Simulation summary

| crystal | symmetry | system | theory | remark | result |
|---|---|---|---|---|---|
| MgGa2O4 | Imma | - | HSE06 | or more | minimum same-k energy spacing from the lowest conduction band to the next near the conduction band minimum in HSE06 3 eV |
| Cd2SiO4 | No. 70 | - | HSE06 | - | minimum same-k energy spacing from the lowest conduction band to the next near the conduction band minimum in HSE06 3.75 eV |
| spinel CdAl2O4 | No. 227 | - | HSE06 | or more | minimum same-k energy spacing from the lowest conduction band to the next near the conduction band minimum in HSE06 3 eV |
| Sr6YAl(BO3)6 | No. 148 | carriers: electrons | HSE06 | - | minimum same-k energy spacing from the lowest conduction band to the next near the conduction band minimum in HSE06 0.55 eV; minimum vertical separation between the two lowest conduction bands near the CBM (HSE06, up to 5 eV) 0.55 eV |
| ZnInNS | No. 160 | - | HSE06 | or more | minimum same-k energy spacing from the lowest conduction band to the next near the conduction band minimum in HSE06 3 eV |
| TlPbF3 | No. 62 | carriers: both | HSE06 | - | minimum same-k energy spacing from the lowest conduction band to the next near the conduction band minimum in HSE06 0.00 eV; minimum vertical separation between the two lowest conduction bands near the CBM (HSE06, up to 5 eV) 0.00 eV; mh* in the lightest direction (HSE06) 0.56 m₀; maximum effective mass of holes over all directions with the HSE06 hybrid functional 0.57 m₀; hole density-of-states effective mass (HSE06) 0.55 m₀; assured hole density-of-states effective mass (HSE06) 0.55 m₀ |
| In2Si2O7 | C2/m | - | HSE06 | - | minimum same-k energy spacing from the lowest conduction band to the next near the conduction band minimum in HSE06 3.52 eV |
| Ag2ZnSiO4 | No. 7 | carriers: electrons | HSE06 | or more | minimum same-k energy spacing from the lowest conduction band to the next near the conduction band minimum in HSE06 3 eV |
| MgZnGeO4 | No. 91 | carriers: electrons | HSE06 | - | minimum same-k energy spacing from the lowest conduction band to the next near the conduction band minimum in HSE06 2.3 eV; minimum vertical separation between the two lowest conduction bands near the CBM (HSE06, up to 5 eV) 2.30 eV |
| InO(NO3) | No. 82 | carriers: electrons | HSE06 | - | minimum same-k energy spacing from the lowest conduction band to the next near the conduction band minimum in HSE06 0.73 eV; minimum vertical separation between the two lowest conduction bands near the CBM (HSE06, up to 5 eV) 0.73 eV; limited density-of-states mass md for electrons with the HSE06 hybrid functional 0.74 m₀ |
| ZnGaON | No. 160 | - | HSE06 | or more | minimum same-k energy spacing from the lowest conduction band to the next near the conduction band minimum in HSE06 3 eV |
| HgBeTe2 | I-42d | carriers: both | HSE06 | - | minimum same-k energy spacing from the lowest conduction band to the next near the conduction band minimum in HSE06 0.07 eV; minimum vertical separation between the two lowest conduction bands near the CBM (HSE06, up to 5 eV) 0.07 eV; mh* in the lightest direction (HSE06) 0.44 m₀; maximum effective mass of holes over all directions with the HSE06 hybrid functional 0.46 m₀; hole density-of-states effective mass (HSE06) 0.58 m₀; assured hole density-of-states effective mass (HSE06) 0.58 m₀ |
| ZnSiCO | R3m | - | HSE06 | or more | minimum same-k energy spacing from the lowest conduction band to the next near the conduction band minimum in HSE06 3 eV |
| HfSe2S | P21/m | carriers: both | HSE06 | - | minimum same-k energy spacing from the lowest conduction band to the next near the conduction band minimum in HSE06 0.14 eV; minimum vertical separation between the two lowest conduction bands near the CBM (HSE06, up to 5 eV) 0.14 eV; mh* in the lightest direction (HSE06) 0.64 m₀; maximum effective mass of holes over all directions with the HSE06 hybrid functional 9.89 m₀; hole density-of-states effective mass (HSE06) 2.92 m₀; assured hole density-of-states effective mass (HSE06) 2.92 m₀ |
| Sr7Al6HfO18 | No. 148 | carriers: electrons | HSE06 | - | minimum same-k energy spacing from the lowest conduction band to the next near the conduction band minimum in HSE06 1.19 eV; minimum vertical separation between the two lowest conduction bands near the CBM (HSE06, up to 5 eV) 1.19 eV |
| InGaF6 | No. 148 | - | HSE06 | or more | minimum same-k energy spacing from the lowest conduction band to the next near the conduction band minimum in HSE06 3 eV; minimum vertical separation between the two lowest conduction bands near the CBM (HSE06, up to 5 eV) 5.00 eV |
| wurtzite ZnO | P63mc | - | HSE06 | or more | minimum same-k energy spacing from the lowest conduction band to the next near the conduction band minimum in HSE06 3 eV |
| HgSb2S4 | No. 12 | carriers: electrons | HSE06 | - | minimum same-k energy spacing from the lowest conduction band to the next near the conduction band minimum in HSE06 0.42 eV; minimum vertical separation between the two lowest conduction bands near the CBM (HSE06, up to 5 eV) 0.42 eV; in-plane averaged me* (HSE06) 0.44 m₀ |